With PBEsol, we obtain for a single Mo adatom at an A step (with a square microfacet) of Zr(0001) a closest Zr contact distance at the base of the step of 2.56 Å and a magnitude of the Hirshfeld spin moment at the step's foot of 0.00 μB.